Calculated properties

In5P3S3 [Pmm2, No. 25] by DFT-PBEsol (remark: doubtful) → static dielectric constant κ 13.0
NaBaAs [F-43m, No. 216] by DFT-PBEsol → static dielectric constant κ 11.2
MgSc2HfO6 [R-3] by DFT (r2SCAN) → static dielectric constant κ 15.6
SnC [P4_2/mnm, No. 136], +1% [001] uniaxial strain, lateral dimensions fixed by DFT-PBEsol (remark: doubtful) → static dielectric constant κ 13.3
K2TaNbO6 [Imm2, No. 44], biaxial ε∥ = +1%, (010) plane by DFT-PBEsol → static dielectric constant κ 67.9 [observed: KTa0.50Nb0.50O3 (alloy): static permittivity = 290 (at 12.5 GHz, 350 nm film on R-plane sapphire, resonant cavity)]
YGa4AlN6 [P3m1, No. 156] by DFT-PBEsol → static dielectric constant κ 11.7
NaInSe2 [P-3m1], -3% biaxial strain in the (0001) plane, other dimensions held by DFT-PBEsol (remark: doubtful) → static dielectric constant κ 14.8
Cs3La3Te2S4 [P1, No. 1] by DFT (r2SCAN) → static dielectric constant κ 13.4
RbK2P [Fm-3m] by DFT-PBEsol (remark: doubtful) → static dielectric constant κ 19.3
BaSe2Te [Cc, No. 9] by DFT-PBEsol → static dielectric constant κ 18.4
Cu4Zn2Si2Se5S3 [P1, No. 1], under +2.25% shear between [001] and [100] by DFT-PBEsol (remark: doubtful) → static dielectric constant κ 10.9
HfTiN2O [I4mm] by DFT-PBEsol → static dielectric constant κ 24.8
Li9NTe3 [Pm-3m, No. 221] by DFT-PBEsol → static dielectric constant κ 11.3
ZrSiN2O [Cc, No. 9] by DFT-PBEsol → static dielectric constant κ 9.2
RbTlO2 [R3m] by DFT-PBEsol (remark: doubtful) → static dielectric constant κ 13.6
NaTlO2 [R3m] by SOGGA (remark: doubtful) → static dielectric constant κ 14.2